Simulation summary

Calculations on SnAgAuInBi in P3m1, No. 156 with r2SCAN meta-GGA (remark: doubtful: the cell and its end members may not have kept one structure) yield an energy of mixing from SnAu2InBi and SnAg2InBi in the P3m1 structure of 73.04 meV/atom.